PtNb2Ti3 (Cmmm, No. 65) was studied in DFT (r2SCAN), where its NN Ti–Nb separation equals 2.74 Å and its NN Ti–Pt separation equals 2.74 Å.

SnZnCa (P63/mmc, No. 194) was studied in DFT (r2SCAN), where its volume-normalised absorption cross-section of a small spherical particle in water over 400–700 nm equals 18 μm²/μm³ and its volume-normalised absorption cross-section of a small spherical particle in water over 700–1350 nm equals 2.1 μm²/μm³.

Within r2SCAN+rVV10, TiCu3Te4 (P-43m, No. 215) is found to have a heat of formation of -0.37 eV/atom.

Within DFT (r2SCAN), Ba3Ag3Al8 (Immm) is found to have a L* value of 79, a CIELAB a* of 2, a CIELAB b* of -3 and a C* of 4.